Simulation summary

| Formula | Symmetry | Case | Functional | Remark | IP [eV] |
|---|---|---|---|---|---|
| tetragonal ordered Mg0.2Cd0.8O | I4/mmm | (110) facet, 9.3 Å film | r²SCAN | - | 4.77 |
| monoclinic ordered Cd0.2Hg0.8S | Cm | (010) facet, 6.2 Å film | LDA | - | 5.81 |
| K2NiF4-type Ca2SiO4 | I4/mmm | (100) surface, 3.6 Å film | HSE06 | - | 5.30 |
| tetragonal ordered Mg0.5Hg0.25Zn0.25Se | I-42m | (100) facet, 5.9 Å film | r²SCAN | - | 6.01 |
| CsI2Br | Pnma | (001) surface, 9.7 Å film | HSEsol | - | 6.69 |
| Be3ZnCd2Se3Te3 | P31m | (10-10) surface, 12.2 Å film | sX-LDA | - | 6.05 |
| monoclinic ordered In0.4Al0.6N | C2 | (100) facet, 10.9 Å film | HSE06 | - | 4.46 |
| orthorhombic ordered Cd0.6Zn0.4Se0.4Te0.6 | Imm2 | (100) facet, 8.7 Å film | optB88-vdW | - | 5.34 |
| LiSrP | P-6m2 | (11-20) surface, 10.6 Å film | LDA | - | 3.34 |
| Pb3O4 | Pbam | (100) surface, 6.8 Å film | HISS | - | 7.15 |
| HfSn2S6 | P-31m | sheet, 1 layer | HISS | - | 7.92 |
| GaNbO4 | P2/c | (010) surface, 5.6 Å film | EV93 | doubtful: the cells may differ in a second way, such as a distortion that only some of them made, so their differences needn't come from the stated change | 6.89 |